Computed values

BaLi4SrTe4 [P2/m] | the Bethe-Salpeter equation (on r2SCAN's bands) | splitting between the lowest singlet and the first non-dark singlet: 0.000 meV
Cl2IRb2 [Cmmm] | PBE | volume: 51.1 Å^3/atom
CaCu2O4 [Cmmm] | r2SCAN | volumetric mass density: 4.38 g/cm³ | atomization energy per atom: 4.47 eV atom⁻¹
CaCoH5Mg [P4/nmm] | r2SCAN | ΔEf: -0.42 eV atom⁻¹